At the r2SCAN meta-GGA level, Ti5Co [P4/mmm] shows a net magnetic moment of 0.1 μB/atom.